First-principles data

compound & system & method & remark & migration energy barrier to a distance of 10 Å, referenced to the lowest site [eV] \\
\hline
Ga atom inserted into amorphous Si4O5N2 & charge 0, mean over cells & r²SCAN+rVV10 on r²SCAN geometries & not checked against measurements; a learned potential made the glass; charge or spin leaves the guest in some cells; a lower path may be missing & 3.02 \\
Cu atom inserted into amorphous Ge2As3Se5 & charge 0, mean over cells & PBEsol on r²SCAN geometries & not checked against measurements; a learned potential made the glass; charge or spin leaves the guest in some cells; the guest binds to a flaw of the glass in some cells & 0.93 \\
Mg atom inserted into amorphous AlN & charge +2, mean over cells & HSE06 on r²SCAN geometries & not checked against measurements; a learned potential made the glass & 2.76 \\
an extra Ni atom in amorphous Si3N4 & charge 0, mean over cells & DD-PBE0 on r²SCAN geometries & not checked against measurements; a learned potential made the glass; charge or spin leaves the guest in some cells; the guest binds to a flaw of the glass in some cells & 2.47 \\
Al atom inserted into amorphous AlN & charge +3, mean over cells & PBEsol on r²SCAN geometries & not checked against measurements; a learned potential made the glass; a lower path may be missing & 3.40 \\
Be atom inserted into amorphous Al2O3 & charge +2, mean over cells & HSE06 on r²SCAN geometries & not checked against measurements; a learned potential made the glass & 2.55 \\
Li atom inserted into amorphous La2O3 & charge +1, mean over cells & r²SCAN & not checked against measurements; a learned potential made the glass & 1.76 \\
an extra Cs atom in amorphous InGaZnO4 & charge +1, mean over cells & HSE06 on r²SCAN geometries & not checked against measurements; a learned potential made the glass; a lower path may be missing & 3.81 \\
interstitial La in organosilicate glass (SiCOH) with a CH3/Si ratio of 2/3 & charge +1, mean over cells & DD-PBE0 on r²SCAN geometries & not checked against measurements; the glass is a bond-switching model; charge or spin leaves the guest in some cells; a saddle is unconfirmed; a lower path may be missing & 3.84 \\
additional In atom in organosilicate glass (SiCOH) containing one CH3 group for every three Si & charge +1, mean over cells & PBEsol on r²SCAN geometries & not checked against measurements; the glass is a bond-switching model & 0.50 \\
interstitial Mo in porous organosilicate glass (SiCOH) (methyl:Si ratio 2:3) & charge 0, mean over cells & r²SCAN & not checked against measurements; the glass is a bond-switching model; a saddle is unconfirmed & 2.53 \\
Ru atom inserted into amorphous AlN & charge 0, mean over cells & r²SCAN+rVV10 on r²SCAN geometries & not checked against measurements; a learned potential made the glass; charge or spin leaves the guest in some cells & 3.42 \\
Al atom inserted into amorphous SiO2 & charge 0, mean over cells & r²SCAN & not checked against measurements; a learned potential made the glass; a lower path may be missing; charge or spin leaves the guest in some cells & 2.65 \\
K atom inserted into amorphous MgAl2O4 & charge +1, mean over cells & HSE06 on r²SCAN geometries & not checked against measurements; a learned potential made the glass; a lower path may be missing & 3.56 \\
Al_i in a-Si:H ([H] = 10 at.%) & charge +1, mean over cells & r²SCAN & not checked against measurements; a learned potential made the glass; a saddle is unconfirmed & 2.26 \\
interstitial K atom in hydrogenated amorphous carbon (a-C:H) containing 36 at.% H & charge +1, mean over cells & HSE06 on r²SCAN geometries & not checked against measurements; the glass is a bond-switching model; a lower path may be missing & 1.46 \\
interstitial Cu atom in hydrogenated amorphous carbon (a-C:H) containing 36 at.% H & charge +1, mean over cells & DD-PBE0 on r²SCAN geometries & not checked against measurements; the glass is a bond-switching model & 2.01 \\
an extra Na atom in amorphous ZrO2 & charge +1, mean over cells & HSE06 on r²SCAN geometries & not checked against measurements; a learned potential made the glass; a lower path may be missing & 3.03 \\
interstitial Co solute atom in hydrogenated amorphous silicon carbonitride SiCN:H (39% H) & charge 0, mean over cells & HSE06 on r²SCAN geometries & not checked against measurements; the glass is a bond-switching model & 1.97 \\
one extra Sn atom in 7% F fluorosilicate glass (SiOF) & charge +1, mean over cells & PBEsol on r²SCAN geometries & not checked against measurements; the glass is a bond-switching model; a lower path may be missing & 0.92 \\
an extra Ru atom in amorphous In2O3 & charge +4, mean over cells & r²SCAN+rVV10 on r²SCAN geometries & not checked against measurements; a learned potential made the glass; charge or spin leaves the guest in some cells; an electronic state is unsure; a saddle is unconfirmed; a lower path may be missing & 5.07 \\
Al atom inserted into amorphous La2Si2O7 & charge +3, mean over cells & DD-PBE0 on r²SCAN geometries & not checked against measurements; a learned potential made the glass; a lower path may be missing & 3.58 \\
interstitial Ga solute atom in hydrogenated amorphous silicon carbonitride SiCN:H (39% H) & charge 0, mean over cells & HSE06 on r²SCAN geometries & not checked against measurements; the glass is a bond-switching model; a lower path may be missing; charge or spin leaves the guest in some cells & 1.76 \\
additional Al atom in organosilicate glass (SiCOH) containing one CH3 group for every three Si & charge 0, mean over cells & PBEsol on r²SCAN geometries & not checked against measurements; the glass is a bond-switching model; a lower path may be missing & 1.94 \\
Al atom inserted into amorphous TiO2 & charge +3, mean over cells & PBEsol on r²SCAN geometries & not checked against measurements; a learned potential made the glass & 2.17 \\
one extra Ir atom in 7% F fluorosilicate glass (SiOF) & charge 0, mean over cells & r²SCAN+rVV10 on r²SCAN geometries & not checked against measurements; the glass is a bond-switching model & 2.09 \\
Li atom inserted into amorphous ZrSiO4 & charge +1, mean over cells & HSE06 on r²SCAN geometries & not checked against measurements; a learned potential made the glass & 1.03 \\
Cu atom inserted into amorphous La2Si2O7 & charge 0, mean over cells & PBEsol on r²SCAN geometries & not checked against measurements; a learned potential made the glass; charge or spin leaves the guest in some cells & 1.46 \\
an extra Li atom in fluorosilicate glass (SiOF) with 7% F & charge +1, mean over cells & r²SCAN+rVV10 on r²SCAN geometries & not checked against measurements; the glass is a bond-switching model & 0.67 \\
an extra Ir atom in amorphous Al2O3 & charge 0, mean over cells & r²SCAN & not checked against measurements; a learned potential made the glass; a lower path may be missing & 2.93 \\
an extra Al atom in porous organosilicate glass (SiCOH) with two methyl groups to three Si & charge +1, mean over cells & DD-PBE0 on r²SCAN geometries & not checked against measurements; the glass is a bond-switching model; an electronic state is unsure & 4.15 \\
Mg atom inserted into amorphous Al2SiO5 & charge +2, mean over cells & PBEsol on r²SCAN geometries & not checked against measurements; a learned potential made the glass; a lower path may be missing & 2.03 \\